DFT results

Rh (Fm-3m), adsorbed atomic Cl on the (111) surface, unreconstructed, with the B step (close-packed, with a triangular microfacet), on the vicinal (332) surface with terraces 12.3 Å wide, one Cl per 8.0 Å of step, with Cl at the step, in an fcc hollow, bonded to 2 Rh of the step's edge and 1 Rh of the terrace by DFT (PBEsol) (remark: not checked against measurements) -> energy relative to its best terrace site -0.19 eV
NiAl (Pm-3m, cubic), H adatom on the (110) surface, unreconstructed, with the step along [1-11], on the vicinal (5 4 -1) surface with terraces 10.5 Å wide, one H per 9.9 Å of step, with H at the step, bonded to 1 Ni of the step's edge and 1 Al of the step's edge by r2SCAN+rVV10 on rescaled PBEsol geometries (remark: not checked against measurements) -> energy relative to its best terrace site -0.09 eV